RhSr2O5 (Pnma, no. 62) by HSE06 → theoretical band gap 1.6 eV
FeNiIr6 (P4/mmm) by r²SCAN → volume 14 Å³ per atom
V3Se4S2 (P-6m2) by r2SCAN+rVV10 → volume 20 Å³ per atom
PdIrLa2P2O2 (P-4m2, no. 115) by r²SCAN → wavelength (dip in reflectance) 690 nm, reflectance (dip in reflectance) 11 %